ReRu3 (P6_3/mmc), Mo-on-Re substitution, 1 in every 6 substituted | r²SCAN+rVV10 | density of states within about 0.4 eV of the Fermi level: 0.701 states/eV per atom